First-principles data

When Rb2U2VSe6 in C2/m is calculated with r2SCAN+rVV10, the states at the Fermi level per eV per atom of its element (U 6d) is 0.070, the states at the Fermi level per eV per atom of its element (U 5f) is 0.75, the states at the Fermi level per eV per atom of its element (V 3d) is 0.14 and the states at the Fermi level per eV per atom of its element (Se 4p) is 0.042.